Simulation summary

We ran r2SCAN on r2SCAN+rVV10 geometries on a C atom (in a molecule with no bond to the surface; bonded to 4 C) of intact adsorbed dicobalt hexacarbonyl tert-butylacetylene on am-SiO2 with a surface concentration of 4.1 Si-CH3 moieties per nm² (coverage = 0.69/nm2) (remark: one small patch, and a learned potential made the glass) and found that its initial-state Bader charge of C (no core hole) is 0.14 e, its final-state partial charge on C from Bader analysis, including the charge of the core hole is -0.97 e and its adsorbate's uptake of Bader electrons in response to core ionisation (overstates the charge transfer) is 0.03.